We ran PET-OMat-S (machine-learned potential) on the (11-20) surface of PdAu3Sn6 (P3m1) (9.0 Å film) and found that its surface energy per unit area is 0.48 J/m².
When the (100) surface of AgCu7 (I4/mmm) (3.7 Å film) is calculated with r2SCAN, the surface energy per unit area is 1.55 J/m².
We ran r2SCAN on a Ga2CuPt4La(11-20) slab (#166) (8.5 Å thick layer) and found that its surface energy per unit area is 1.37 J/m².
When the (11-20) surface of Ca2MgIn6 (P-3m1) (9.6 Å film) is calculated with HSE12s (remark: doubtful: it includes the strain energy of another functional's geometry), the surface energy per unit area is 0.65 J/m².
We ran HSE06 on a Ru3VSi2(110) slab (#123) (6.2 Å thick layer) (remark: doubtful: it includes the strain energy of another functional's geometry) and found that its surface energy per unit area is 2.19 J/m².
We ran HSE06 on an In2Ta3Se6(10-11) slab (#155) (5.0 Å thick layer) (remark: doubtful: it includes the strain energy of another functional's geometry) and found that its surface energy per unit area is 0.74 J/m².
When the (001) surface of NbSi (P213) (10.0 Å film) is calculated with PET-MAD-S 1.6 (machine-learned potential), the surface energy per unit area is 2.05 J/m².
We ran HSE06 on a Zn3BeSe4(100) slab (#121) (13.8 Å thick layer) and found that its surface energy per unit area is 1.10 J/m².
We ran r2SCAN+SOC on the (101) surface of AgCu4 (P4/mmm) (10.6 Å film) (remark: doubtful: it includes the strain energy of another functional's geometry) and found that its surface energy per unit area is 1.56 J/m².
When a CoMoNb2(110) slab (#225) (4.4 Å thick layer) is calculated with HISS (remark: doubtful: it includes the strain energy of another functional's geometry), the surface energy per unit area is 2.81 J/m².
When an In5AsSb4(100) slab (#82) (5.1 Å thick layer) is calculated with WC (remark: doubtful: it includes the strain energy of another functional's geometry), the surface energy per unit area is 0.69 J/m².
When a μ-phase Ni7Ta6(10-11) slab (8.2 Å thick layer) is calculated with r2SCAN+rVV10, the surface energy per unit area is 3.30 J/m².